{"formula": "ordered Hf₀.₅Zr₀.₅O₂", "sg": "Pc", "case": "Mg–H defect pair (Mg_Hf–Hᵢ), polar orthorhombic phase, Hf and Zr in alternate (001) planes, charge 0, spin 1/2, about C1 symmetry, nucleus: O with 2 Hf at 2.02 to 2.22 Å and 1 Zr at 2.17 Å, 2.59 Å from the atom with the most spin", "xc": "DFT-HSE06", "remark": "this charge is never the stable one", "¹⁷O principal hyperfine coupling constant (smallest in magnitude) [MHz]": -1.53, "principal component of A(¹⁷O) with the second-largest magnitude [MHz]": -1.75, "¹⁷O principal hyperfine coupling constant (largest in magnitude) [MHz]": -39.2, "core-polarization contribution to the ¹⁷O isotropic hyperfine coupling constant [MHz]": 10.5}
{"formula": "BPSG dielectric containing three boron and two phosphorus atoms per 14 silicon atoms (represented by Si₂₈B₆P₄O₇₅)", "case": "reaction Si-O + H2S → Si-SH + H-O of one molecule with one Si-O bond, one representative site, d(Si–O) = 1.62 Å, ∠Si–O–Si = 136°, attacked Si bound to 4 O, leaving O to 2 Si", "xc": "r²SCAN+rVV10", "remark": "this method missed its lab check on reaction energies; the glass is a bond-switching model", "reaction free energy ΔG (T = 25 °C, p = 1 bar for each gas) [eV]": 1.80, "reaction free energy ΔG (T = 400 °C, p = 1 bar for each gas) [eV]": 2.44, "reaction free energy ΔG (T = 900 °C, p = 1 bar for each gas) [eV]": 3.25}
{"formula": "adsorbed SiH₃ on the silicon-terminated (111) surface of C54-phase TiSi₂ already bearing 6.6 iodine adatoms per square nanometer", "case": "supercell area of 1.36 nm²", "xc": "optB88-vdW//rev-vdW-DF2", "remark": "the same calculation in rev-vdW-DF2 missed its lab check on clean surfaces; the surface itself rearranges", "formation energy ΔEf with respect to gaseous SiH₄ and H₂ [eV]": 0.21, "ΔE_ads relative to the clean surface (positive = weaker adsorption) [eV]": 0.55}
{"formula": "initially bare C-type (bixbyite) Y₂O₃(111) after 2-for-1 substitution of Br for O at 3.1 O sites per square nanometer", "case": "1.94 nm² supercell", "xc": "r²SCAN+rVV10", "remark": "a rebuilt layer, which a real surface needn't reach", "number of severed backbonds in the slab cell": 2}
{"formula": "gaseous Co(CO)2(NO)(PMe3)⁻", "case": "doublet, anion of: dicarbonyl(nitrosyl)(trimethylphosphine)cobalt", "xc": "ωB97X-D3(BJ)", "minimum Hirshfeld spin population of an individual coordinated CO": 0.03, "highest Hirshfeld spin density on any one CO ligand": 0.15, "Hirshfeld spin population of the NO ligand": 1.41, "Hirshfeld spin population on the PMe3 ligand": 0.02}
{"formula": "the reaction SiHI2* → SiI2* + H* on Si-terminated Mo3Si(110) precovered with 14.8 N per nm²", "case": "1.35 nm² cell", "xc": "optB88-vdW//rev-vdW-DF2", "remark": "the same calculation in rev-vdW-DF2 missed its lab check on clean surfaces' barriers; the surface itself rearranges; the layer rearranges into a lower form than its reference; the layer has a lower arrangement that the search missed; counts from the reactant's rearranged layer; the top may be too high, as its layer is in a higher form than the reactant's; may include a further rebuilding of the surface; the products may have a lower form, or attract; the top lies below the separated reactants or products", "reverse activation barrier from the separately adsorbed products [eV]": -0.29}
{"formula": "V_O + 2 H near the m-HfO₂(001)/a-SiO₂ interface", "case": "m-HfO₂ side of interface 1, defect-interface separation 5.9 Å", "xc": "DFT-r2SCAN", "remark": "one site in one model; one charge is only metastable; an unsure charge correction; its depth differs with its charge; the same calculation in HSE06 missed its lab check", "CTL (-2/-4) relative to the m-HfO₂ VBM [eV]": 4.80, "CTL (-3/-4) relative to the m-HfO₂ VBM [eV]": 4.81}
{"formula": "ordered Mg₀.₅Zn₀.₅Se", "sg": "P4̄m2", "case": "substitutional Ni impurity at the Mg site, ordered alloy, under the most favorable growth conditions for the defect, Δμ_Ni = 0 eV and Δμ_Mg = -2.2 eV relative to the elemental phases", "xc": "r²SCAN+rVV10 with HSE06 band edges", "remark": "not checked against measurements", "formation energy E_f of the defect with charge +1 for a Fermi level at the top of the valence band [eV]": 0.00, "formation energy E_f of the defect with charge 0 for a Fermi level at the top of the valence band [eV]": 0.54, "formation energy E_f of the defect with charge -1 for a Fermi level at the top of the valence band [eV]": 2.82, "formation energy E_f of the defect with charge -2 for a Fermi level at the top of the valence band [eV]": 6.57, "defect formation enthalpy with the Fermi energy at midgap [eV]": 0.54}
{"formula": "Ta₅N₆ (tantalum nitride)", "sg": "P6₃/mcm", "case": "substitutional Cd impurity at the N site", "xc": "DFT-r2SCAN", "Cd Bader charge [e]": 0.58, "atomic magnetic moment of cadmium [μB]": 0, "Ω_rel [Å^3]": 9.4, "minimum Cd-N distance [angstrom]": 2.27, "minimum Cd-Ta distance [angstrom]": 2.73}
{"formula": "amorphous phase of InGaZnO₄ (3 K/ps quench)", "case": "O atom (bonded to 2 In and 2 Zn; to 2 In and 1 Zn without the defect; 3.86 Å from the defect) at interstitial H (charge -1; as a hydroxyl; nearest metals Zn at 2.5 Å, In at 2.5 Å, Zn at 2.5 Å, In at 2.6 Å and Zn at 2.6 Å)", "xc": "DFT-r2SCAN", "remark": "such values missed their lab check; a learned potential made the glass; it may ionize in a larger cell; metals trap two of the electrons, and in HSE06 such forms are almost never as stable as charge +1; includes a lasting rearrangement of the glass", "nuclear quadrupole coupling constant C_Q of ¹⁷O [MHz]": -3.23, "EFG asymmetry parameter η": 0.76}
{"formula": "scission of surface-bound Rh(CH₂CHCH₂)(CO)₂ into surface-bound Rh(CO)₂ and CH₂CHCH₂ on Rh(211) predosed with H to 11.2 atoms/nm²", "case": "supercell area of 1.07 nm²", "xc": "RPBE//rev-vdW-DF2", "barrier height from the adsorbed reactant to the transition state [eV]": 0.24, "ETS − E(gas-phase reactant) [eV]": -0.89}
{"formula": "Cu", "sg": "Fm3̄m", "case": "substitutional-interstitial Ni-B pair (Ni on the Cu site), supercell of 108 sites, pair distance 1.84 Å, 4 shared host neighbours, B with 5 neighbouring Cu", "xc": "RPBE on rescaled r²SCAN geometries", "remark": "not checked against measurements; the lone B has another site of nearly the same energy", "binding energy (positive for attraction) [eV]": 0.441}
{"formula": "near-interface N_O in an a-HfO₂/a-InGa₃Zn₂O₈ stack", "case": "d = 1.9 Å from interface 1 into a-HfO₂, first shell 3 Hf / 1 Zn", "xc": "DFT-HSE06", "remark": "one site in one model", "integrated spin density in charge state -1 [μB]": 0.00, "shortest bond length of the N atom, to Zn, charge state -1 [angstrom]": 2.015, "IAO charge of the N atom, charge state -1 [e]": -1.01}
{"formula": "amorphous indium-zinc oxide (1:5 In:Zn)", "case": "O atom (bonded to 3 Zn; to 4 Zn without the defect; 2.97 Å from the defect) at an O vacancy holding two H (charge 0; as two H on metals; the missing O was bonded to 4 Zn; nearest metals Zn at 1.7 Å, Zn at 2.0 Å, Zn at 2.1 Å, Zn at 2.6 Å and In at 3.1 Å)", "xc": "DFT-r2SCAN", "remark": "such values missed their lab check; a learned potential made the glass", "nuclear quadrupole coupling constant C_Q of ¹⁷O [MHz]": 3.42, "EFG asymmetry parameter η": 0.35}
{"formula": "α-cristobalite SiO2(101) with 4.9 single silanols per nm²", "case": "reaction O-H* + Ti(OEt)4 → O-Ti(OEt)3* + EtOH (first ligand exchange), 1.63 nm² cell", "xc": "r²SCAN+rVV10", "remark": "charges from the smooth valence density", "transition-state Bader charge of the reacting hydrogen atom [e]": 0.64, "transition-state Bader charge of the reacting titanium atom [e]": 2.28}
{"formula": "(101̄0) surface of GaN, capped with one NH₂ per top-layer Ga and one H per top-layer N, in which 2.0 NH₂ per nm² have been replaced by Br", "case": "0.99 nm² supercell", "xc": "r²SCAN+rVV10", "shift of the vacuum level from the unmodified surface, relative to the potential deep in the slab [eV]": 0.86}
{"formula": "InAlP2 (P-4m2) with Mg on 3.12% of the Al sites (3.4×10²⁰ cm⁻³)", "case": "ordered alloy, periodic array of neutral dopants, at the undoped r2SCAN lattice, no spin-orbit coupling", "xc": "DFT-r2SCAN", "remark": "not checked against measurements", "doping-induced valence band edge shift (aligned at the host cores) [eV]": 0.035, "spectral weight PKm(k) of the valence band edge state [%]": 96, "Mg character at the top of the valence band [%]": 0.2, "CBM shift upon doping, with host-core alignment [eV]": 0.023, "conduction-band-edge spectral weight after doping [%]": 99, "magnesium character of the conduction band edge [%]": 0.1}
{"formula": "non-crystalline In–Ga–Zn oxide with [In]:[Ga]:[Zn] = 2:3:1", "case": "13 O atoms (those within 4 Å of the defect) at an O vacancy (charge 0; the missing O was bonded to 1 In and 2 Ga; nearest metals Ga at 1.6 Å, In at 1.7 Å, Ga at 2.2 Å, Zn at 2.9 Å and In at 3.1 Å)", "xc": "DFT-r2SCAN", "remark": "not checked against measurements; a learned potential made the glass", "mean initial-state ΔEB(O 1s) relative to the same atoms with no defect [eV]": -0.01}
{"formula": "reconstructed clean β-Si₃N₄(0001) surface after replacement of 2.7 N atoms per nm² with 3 Br each", "case": "removal of one surface atom as SiBr4(g), 1.50 nm² supercell", "xc": "RPBE//r²SCAN+rVV10", "remark": "not checked against measurements; a rebuilt layer, which a real surface needn't reach; an upper bound", "removal energy at the easiest site found, with any ligands taken from the surface [eV]": 0.16}
{"formula": "clean Mo(110) surface", "case": "band of the up-and-down vibration of H bonded to three Mo (mixed with the in-plane vibration of H bonded to three Mo; one mode per cell) at the reacting site after the step SiH4 → SiH3* + H*, 1.1 nm² surface cell", "xc": "rev-vdW-DF2", "remark": "such values missed their lab check in r2SCAN+rVV10; the product may have lower forms", "harmonic frequency ω [cm^-1]": 1209}
{"formula": "IrAl intermetallic", "sg": "Pm3̄m", "case": "I at a vacancy trap on the Al sublattice, I with 8 Ir and 6 Al neighbors, including Al vacancy formation, chemical potentials from gaseous I2 for I and the pure element for Al", "xc": "RPBE on rescaled r²SCAN geometries", "remark": "not checked against measurements; the real crystal is probably full of vacancies, unlike this ideal one", "solution energy E_sol excluding zero-point energy [eV]": 7.72, "dissolution energy with r2SCAN zero-point correction [eV]": 7.74}
{"formula": "zinc-blende InP", "sg": "F4̄3m", "case": "P–H defect pair (P_In–Hᵢ), charge +1, C3v symmetry, local vibrational mode: the highest of 9 found about its light atoms, mainly a stretch of P-H", "xc": "DFT-r2SCAN", "remark": "further local modes may be missing", "harmonic frequency shift on replacing the defect's hydrogen with deuterium [cm^-1]": -660.5, "harmonic isotopic frequency ratio ω_H/ωD (D substituted for the H atom of the defect)": 1.394}
{"formula": "the aqueous cleavage of the Sc-O bond of Sc(OH)2(H2O)-OSc(OH)2(H2O) (a cluster model of Sc2O3) by HF with H3O⁺", "case": "3 further explicit waters, etchant at 1 mol/L, its parts already together, a path on which the metal first binds the new group", "xc": "PBE0-D3(BJ)/SMD//B3LYP-D4", "remark": "this method missed its lab check; includes the metal's uptake of water; the metal may hold too few waters; forms with a further bridge, which can be much lower, were left out", "ΔG of the reactant complex vs. separated reactants (25 °C) [kJ/mol]": -140.9, "activation free energy from the separated reactants to the first transition state (Sc–F bond formation) at 25 °C [kJ/mol]": -120.5, "relative Gibbs energy of the post-reaction complex (25 °C, separated reactants as zero) [kJ/mol]": -157.6}
{"formula": "O-vacancy defect close to the HfO₂-on-InP(001) interface (InP termination: In)", "case": "1.2 Å into the amorphous HfO2 from interface 1, the upper cation-terminated (001) face of InP against HfO2, at a site bonded to 2 Hf + 1 In", "xc": "DFT-HSE06", "remark": "one site in one model", "integrated spin density in charge state +2 [μB]": 0.00, "shortest In-Hf distance across the vacancy in charge state +2 [angstrom]": 3.61}